Calculated properties

Formula & Space group & System & Method & Remark & Result \\
\hline
LaBiO$_{2}$Te & I4mm & - & BEEF-vdW & - & hole effective mass (harmonic mean over directions) 0.616 m₀ \\
Sr$_{4}$SiGeO$_{8}$ & Cmmm & - & rSCAN & doubtful & hole effective mass (harmonic mean over directions) 1.431 m₀ \\
Ga2Al3N5 & C2/m & - & r2SCAN+D3(BJ)-ATM & doubtful & hole effective mass (harmonic mean over directions) 0.703 m₀ \\
Pd$_{2}$GeO$_{6}$ & C2/m & isolated sheet, 3 monolayers & rVV10 & - & hole effective mass (harmonic mean over directions) 2.118 m₀ \\
InPbClI2 & Cmcm & - & DFT-LDA & - & hole effective mass (harmonic mean over directions) 0.612 m₀ \\
BaCdOS & P6$_{3}$mc & - & PBEsol+D3 & doubtful & hole effective mass (harmonic mean over directions) 2.961 m₀ \\
Mg$_{2}$Al$_{3}$InTe$_{8}$ & Pm & - & sX-LDA & - & hole effective mass (harmonic mean over directions) 0.566 m₀ \\
TlAsS$_{2}$ & P$\bar{1}$ & isolated sheet, number of layers: 1 & rev-vdW-DF2 & - & hole effective mass (harmonic mean over directions) 1.819 m₀ \\
CaY$_{2}$O$_{4}$ & Cmcm & - & DFT-LDA & doubtful & hole effective mass (harmonic mean over directions) 1.270 m₀ \\
WSSe & Pnma & isolated sheet, 3 monolayers & r2SCAN meta-GGA & - & hole effective mass (harmonic mean over directions) 0.858 m₀ \\
Zr$_{2}$Ni$_{2}$InSb & I$\bar{4}$2d & - & r2SCAN meta-GGA & doubtful & hole effective mass (harmonic mean over directions) 0.744 m₀ \\
BiSbSSe$_{2}$ & P2/m & - & MS1 & doubtful: the gap is so narrow that the bands may be inverted & hole effective mass (harmonic mean over directions) 0.218 m₀ \\
PdSeO$_{3}$ & C2/m & isolated sheet, 3 monolayers & optB88-vdW & - & hole effective mass (harmonic mean over directions) 1.938 m₀ \\
TaPtAl & F-43m & - & r2SCAN+SOC & - & hole effective mass (harmonic mean over directions) 0.388 m₀ \\
CdBr$_{2}$ & R$\bar{3}$m & - & r2SCAN+D3(BJ) & doubtful & hole effective mass (harmonic mean over directions) 1.261 m₀ \\
HfZr2TiSi4O16 & P-4m2 & - & r2SCAN meta-GGA & - & hole effective mass (harmonic mean over directions) 2.253 m₀; median optical transition energy 9.225 eV; alloy formation enthalpy from the I$\bar{4}$m2 parent compounds ZrTiSi$_{2}$O$_{8}$ and HfZrSi$_{2}$O$_{8}$ 3.186 meV per atom \\